Calculated properties

ScFeIrRh (F-43m, cubic)
functional: N12
DOS within ~0.4 eV of EF: 1.031 states/eV per atom
spin polarization ratio near the Fermi energy: -64.12 %
highest spin magnetic moment among all atomic sites: 3.059 μ_B